[PBEsol on HSE06 geometries] ZnGaInO₄ (space group No. 10), In vacancy, Ga and Zn ordered in rows, charge 0, spin 1/2, on the In site with 6 O at a mean 2.19 Å, about C1 symmetry, nucleus: Zn with 5 O at 1.92 to 2.22 Å, 2.99 Å from the atom with the most spin (remark: the state is in doubt; the isotropic part lacks core polarization): a_iso(⁶⁷Zn) = -5.51 MHz, ⁶⁷Zn anisotropic hyperfine constant b (A∥ = a + 2b) = 0.73 MHz
[r2SCAN on HSE06 geometries] ZnO, Zn-site Ag, charge +1, spin 1, about Cs symmetry, nucleus: Zn with 4 O at 1.95 to 1.99 Å, 3.17 Å from the atom with the most spin, mean of 2 alike (remark: the isotropic part lacks core polarization): a_iso(⁶⁷Zn) = -4.82 MHz, ⁶⁷Zn anisotropic hyperfine constant b (A∥ = a + 2b) = -0.79 MHz